1. dissociative electron attachment to gas-phase MoCl4(NH2) producing MoCl4⁻ and NH2: CCSD(T)//ωB97X-D3(BJ) (remark: not checked against measurements; some of this molecule's thresholds have a large triples correction) thermochemical onset at 0 K -0.58 eV